[r²SCAN] LaAu5Ga3 [Cmcm]: Au–Ga nearest-neighbor distance = 2.49 Å, La–Au nearest-neighbor distance = 3.32 Å
[r²SCAN] La2Y3Rh2 [C2/m]: Y–Rh nearest-neighbor distance = 2.81 Å, La–Rh nearest-neighbor distance = 2.82 Å
[r²SCAN] LiLaPdSn [F-43m]: La–Pd nearest-neighbor distance = 3.01 Å, Li–La nearest-neighbor distance = 3.01 Å, Li–Sn nearest-neighbor distance = 3.01 Å
[r2SCAN+rVV10] KPbBr3 [R3c]: Pb–Br nearest-neighbor distance = 3.01 Å, K–Br nearest-neighbor distance = 3.23 Å
[r2SCAN+rVV10] Ba2As2Se5 [Ima2]: As–Se nearest-neighbor distance = 2.36 Å, Ba–Se nearest-neighbor distance = 3.26 Å
[r2SCAN+U] Sr9Co2Mn5O21 [C2/c]: Mn–O nearest-neighbor distance = 1.82 Å, Co–O nearest-neighbor distance = 2.12 Å, Sr–O nearest-neighbor distance = 2.40 Å
[r²SCAN] In2Ga2Sn [C2/m]: minimum Ga–Ga interatomic distance = 2.61 Å, Ga–Sn nearest-neighbor distance = 2.77 Å, In–Ga nearest-neighbor distance = 2.80 Å
[r²SCAN] SrBeAs2 [Fmm2]: Be–As nearest-neighbor distance = 2.36 Å, minimum As–As interatomic distance = 2.47 Å, Sr–As nearest-neighbor distance = 3.15 Å